First-principles data

Within DFT-HSE06, the ordered PbS₀.₅Se₀.₂₅Te₀.₂₅(101̄0) surface in #166 (3.7 Å thick) is found to have an ionization potential of 4.71 eV.
Within DFT-r2SCAN, CaTi₂In₃Ga in #42 is found to have a density of 6.204 g/cm³, a mean distance to the nearest neighbour of 2.878 Å, a lattice constant a of 5.568 Å, a lattice constant b of 10.15 Å, a lattice constant c of 10.41 Å and a mean distance from Ga to its 11 nearest neighbours of 3.041 Å.
zinc-blende ZnS in #216 was studied in DFT-r2SCAN, where its theoretical band gap equals 2.74 eV. In experiments on it, the band gap is 3.54 eV (zincblende, 300 K, direct).
Mg₂BiSbN₄ in #31 was studied in DFT-r2SCAN, where its mean electron mass equals 0.59 electron masses.
Zn at the Te position (6-fold site) in Te₄O₉ in #148 (site fraction 1/8) was studied in HSE06+D3(BJ) (remark: doubtful: a missing or small moment may come from starting with too little spin, or none), where its theoretical widest gap near the Fermi level equals 2.903 eV and its theoretical gap between filled and empty levels equals 0.000 eV.
Within HISS, the Pb₂CdSeTe₂(100) surface in #12 (13.0 Å thick) is found to have an electron affinity of 3.57 eV.
The neutral Si vacancy in Au₅AgSi in #123 (28 atoms/cell) was studied in DFT-r2SCAN, where its density of states within about 0.4 eV of the Fermi level equals 0.275 states/eV per atom.
VNi in P4/nmm was studied in DFT-HSE06, where its theoretical band gap equals 0.00 eV.
Within DFT-HSE06, the TaW₃Mo₄(100) surface in #71 (7.9 Å thick) is found to have a theoretical band gap of 0.00 eV.
Within DFT-PBEsol, Al at the Ga position in TiCoPtGa in #160 (site fraction 1/8) is found to have a density of states within about 0.4 eV of the Fermi level of 0.519 states/eV per atom, a net spin moment of the cell of 0.006 μB and a largest spin moment on one atom of 1.268 μB.
Y₄ZnGa₃ in #44 was studied in HISS, where its density of states within about 0.2 eV of the Fermi level equals 0.532 states/eV per atom.
A neutral Pt-on-Mg antisite (next to 4 Mg and 8 Pt) in Mg3Pt4Zn in I4/mmm (32-atom cell, from the pure elements) was studied in MACE-MPA-0 (machine-learned potential), where its defect formation energy equals 1.19 eV.
A sheet of SbSe in C2/m (3 layers) was studied in r²SCAN+rVV10, where its theoretical band gap equals 0.00 eV.
Within r²SCAN+rVV10, Bi at the Pb position (7-fold site) in Pb₃Zr₂TiO₉ in #8 (site fraction 1/9) (remark: doubtful: the moment doesn't fit the electron count, so bands are partly filled on this k-mesh) is found to have a theoretical widest gap near the Fermi level of 2.785 eV and a theoretical gap between filled and empty levels of 0.000 eV.
Within vdW-DF3-opt2, a (110) film of Ti4FeNi (about 8 Å thick, with Cu for the outermost Fe) is found to have a density of states within about 0.2 eV of the Fermi level of 1.064 states/eV per atom.
the Ir₈Cu(100) surface in #139 (4.0 Å thick) was studied in DFT-PBEsol, where its work function equals 5.04 eV.
The neutral Cr vacancy (site 1 of 3) in V₄Cr₃Ga in #123 (32-site supercell, all Δμ = 0 relative to the elemental phases) was studied in DFT-PBEsol, where its defect formation energy equals 2.81 eV.
Within DFT-PBEsol, Cl substituting for O (next to 2 Bi and 1 In) in InBiO4 in P2/c (1 in 16) is found to have a substitution energy of 1.38 eV.
Within DFT-HSE06, the neutral Mg vacancy (site 6 of 7) in Mg₁₄GaSn in #38 (32-site supercell, all Δμ = 0 relative to the elemental phases) (remark: doubtful: it includes the strain energy of another functional's geometry) is found to have a defect formation energy of 0.53 eV.
Within DFT-HSE06, P at the N position in antiperovskite Sr₃NBi (site fraction 1/7) (remark: doubtful: it includes the strain energy of another functional's geometry) is found to have a substitution energy of -0.34 eV.
Cr₂AlB₂ MAB phase was studied in TPSS, where its density of states within about 0.4 eV of the Fermi level equals 0.576 states/eV per atom.
Within r²SCAN+SOC, Ti substituting for V in VW in Pm-3m (1 in 16) is found to have a substitution energy of 0.51 eV.
A neutral Cl-on-Br antisite defect in Sr₃AsClBr₂ in #123 (28 atoms/cell) was studied in DD-RSH-CAM, where its theoretical widest gap near the Fermi level equals 2.865 eV and its theoretical gap between filled and empty levels equals 2.865 eV.
NpTe (neptunium monotelluride) in #221 was studied in rVV10, where its volume equals 28.3 Å³ per atom.
A neutral Y-on-Rh antisite defect (site 2 of 3) in Y₄Rh₃Bi₈ in #115 (30-site supercell, all Δμ = 0 relative to the elemental phases) was studied in DFT-PBEsol, where its defect formation energy equals 0.78 eV.
Within DFT-r2SCAN, Zn₅In₂Te₄Se₄ in #5 is found to have a volume of 28.0 Å³ per atom.
Within DFT-r2SCAN, the neutral As vacancy (site 2 of 4) in Ga₃PAs₂ in #6 (24-site supercell, all Δμ = 0 relative to the elemental phases) is found to have a defect formation energy of 3.43 eV.
A neutral As-on-Pd antisite in Sr3Pd2As3 in P21/m (32-atom cell) was studied in DFT-PBEsol, where its density of states within about 0.4 eV of the Fermi level equals 0.333 states/eV per atom.
FeCoAl in #156 was studied in DFT-HSE06, where its density of states within about 0.4 eV of the Fermi level equals 0.398 states/eV per atom, its spin polarisation near the Fermi level equals -36.37 % and its largest spin moment on one atom equals 3.108 μB.
Ag at the Au position in Fr₄AuBr₃ in #65 (site fraction 1/4) was studied in DFT-HSE06, where its substitution energy equals 0.79 eV.
Pd₂Si (palladium silicide) in #189 was studied in DFT-r2SCAN, where its density of states within about 0.4 eV of the Fermi level equals 0.211 states/eV per atom.
A (001) slab of Ir₂NiGe₄ (with a thickness of about 11 Å, orientation given in the ordered crystal's own axes) was studied in HISS, where its theoretical band gap equals 0.00 eV.